compound, space group, case, functional, remark, result
tetragonal scheelite BiVO4, -, "(101) face, 9.3 Å slab", HISS, -, calculated smallest direct gap 4.447 eV
Sr3AsSb, "Pmmn, #59", -, r²SCAN, -, energy of formation -1.30 eV/atom
Hf4CoP, "P4/mcc, #124", -, GGA-PBEsol, -, volume 17.4 Å³/atom
La4Au3Ag, "Pm, #6", -, HISS, -, density of states within about 0.4 eV of the Fermi level 0.652 states/eV per atom
HfIrAl2, "Cmcm, #63", "Au_Ir, substituted fraction x = 1/8", HSE, -, substitution energy 1.02 eV
RhAl8, "I4/mmm, #139", "(100) face, 8.4 Å slab", r²SCAN, -, work function 4.00 eV
SnGe14C, "P3m1, #156", "V_Ge^0 (site 11 of 14), relative to the pure elements, supercell of 48 atoms", r²SCAN+SOC, doubtful: it includes the strain energy of another functional's geometry, defect formation energy 2.77 eV
PdNiIn2Bi, "P3m1, #156", "(11-20) face, 6.7 Å slab", HSE, doubtful: it includes the strain energy of another functional's geometry, surface energy 0.68 J/m2
MnFe3Ni4, "P2/m, #10", "V_Ni^0 (next to 4 Fe, 4 Mn and 4 Ni), calculated in a cell of 32 atoms", vdW-DF-cx, -, density of states within about 0.4 eV of the Fermi level 0.898 states/eV per atom; spin polarisation near the Fermi level -35.49 %; net spin moment of the cell 55.81 μB; largest spin moment on one atom 3.275 μB
Fe4Ni5, I4/mmm, "(100) surface, 15.0 Å film", GGA-PBEsol, -, density of states within about 0.2 eV of the Fermi level 1.074 states/eV per atom; largest spin moment on one atom 2.928 μB
TiS3, "Cmcm, #63", "2D sheet, 1L", LDA, -, ionization energy 5.35 eV
Co2Pt3Cu, "P4/mmm, #123", "(101) face, 7.8 Å slab", HSE, -, density of states within about 0.2 eV of the Fermi level 0.366 states/eV per atom; spin polarisation near the Fermi level -10.66 %; largest spin moment on one atom 2.439 μB
Pd7Sn4Pb4, Pm, -, r²SCAN, -, energy of formation -0.34 eV/atom
SrIr2As2, "I4/mmm, #139", "(100) face, 6.1 Å slab", GGA-PBEsol, -, calculated band gap 0.00 eV
Mg14MnGa, "P-6m2, #187", -, HSE12, -, largest spin moment on one atom 4.701 μB
Pt5Ge, C2/m, "(110) surface, 13.4 Å film", GGA-PBEsol, -, density of states within about 0.2 eV of the Fermi level 0.898 states/eV per atom
HfSn2GeO8, "Immm, #71", "V_O^0 (next to 1 Ge, 1 Hf and 1 Sn), calculated in a cell of 24 atoms", GGA-PBEsol, -, onset of strong absorption (10 per μm) 2.154 eV; reflectance at 589 nm 23.44 %; refractive index at 589 nm 2.826; extinction coefficient at 589 nm 0.355; refractive index at 193 nm 2.431; extinction coefficient at 193 nm 1.025
Sn3TeSe3, "P21/m, #11", "(001) face, 11.6 Å slab", HSE, doubtful: it includes the strain energy of another functional's geometry, surface energy 0.15 J/m2
Cs3MnH5, I4/mcm, "Rb substituting for Cs (8-fold site), 1 in 12", r²SCAN, -, net spin moment of the cell 20 μB; largest spin moment on one atom 3.697 μB
Sc2Cu3Ga, "R-3m, #166", "Si_Ga, substituted fraction x = 1/4", r²SCAN, -, substitution energy -0.34 eV
NdTeCl, "P4/nmm, #129", -, v2-sregTM, -, largest spin moment on one atom 2.853 μB
V8Ru, "I4/mmm, #139", -, r²SCAN+SOC, -, density of states within about 0.2 eV of the Fermi level 1.202 states/eV per atom
Sb3AsTe3, "C2/m, #12", "Sb_As^0, relative to the pure elements, supercell of 42 atoms", rev-vdW-DF2, doubtful: it includes the strain energy of another functional's geometry, defect formation energy 0.01 eV
Zr3TaWC5, "R3m, #160", "vanadium on the zirconium site (site 3 of 3), substituted fraction x = 1/12", r²SCAN, -, lattice constant a 3.232 Å; lattice constant c 39.46 Å; mean distance from the doped site to its 6 nearest neighbours 2.251 Å; change in volume per atom -1.077 %